| Compound | Symmetry | Theory | Volume [Å³/atom] |
|---|---|---|---|
| Na$_2$CuTaSe$_4$ | P-42m | r2SCAN | 36.1 |